## ReWS2Se2 (space group Cm), freestanding sheet, 1-layer-thick film
MS-B86bl results
remark: doubtful: it includes the strain energy of another functional's geometry
formation enthalpy: -0.34 eV/atom

## ordered Sn0.5Ge0.5Sb2Te4 (space group Pm), freestanding sheet, 1-layer-thick film
SCAN+rVV10 results
remark: doubtful: it includes the strain energy of another functional's geometry
formation enthalpy: -0.04 eV/atom

## Ge2Si (space group P2_1)
DFT (LDA) results
remark: doubtful: it includes the strain energy of another functional's geometry
formation enthalpy: 0.14 eV/atom

## In2Rb2As2O (space group C2/m)
DFT (LDA) results
remark: doubtful: it includes the strain energy of another functional's geometry
formation enthalpy: -0.81 eV/atom